Calculated properties

| Compound | Space group | System | Method | Remark | Result |
|---|---|---|---|---|---|
| Ta-Ir-Rh compound Ta₁₂IrRh₃ | Fm3̄, #202 | - | PET-OMat-S (machine-learned potential) | - | transverse speed of sound in a polycrystal 2.392 km/s; elastic Debye temperature 308.4 K |
| silver niobium selenide AgNbSe₃ | Cmcm, #63 | (100) surface, 3.5 Å thin film | r²SCAN | - | electron affinity 5.04 eV |
| (110) nickel(II) molybdate surface | Cmcm, #63 | 4.7 Å thin film | PET-OMat-S (machine-learned potential) | - | surface energy 0.58 J/m2 |
| Y-Sc-Ag compound YScAg₄ | P4/mmm, #123 | Zr dopant on an Y site, 1 in every 4 substituted | optPBE-vdW | - | density of states within about 0.4 eV of the Fermi level 0.466 states/eV per atom |
| Pt-Pd-Ni compound Pt₂Pd₂Ni₅ | C2/m, #12 | - | GGA-PBEsol | - | net magnetic moment 0.55 μB/atom |
| Ti-Ta-Fe compound TiTa₂Fe₃ | P4/mmm, #123 | Ru dopant on a Fe site (14-fold site), 1 in every 12 substituted | r²SCAN | doubtful | substitution energy -1.01 eV |
| cesium indium sulfide CsIn₅S₈ | C2/m, #12 | neutral In vacancy defect (site 2 of 3), 28-site supercell, all Δμ = 0 relative to the elemental phases | HSE | - | formation energy 3.96 eV |
| Pd3Au4 | Immm | neutral Pd vacancy (next to 9 Au and 3 Pd), 35-atom cell, Au-rich | SevenNet-l3i5 (machine-learned potential) | - | formation energy 0.68 eV |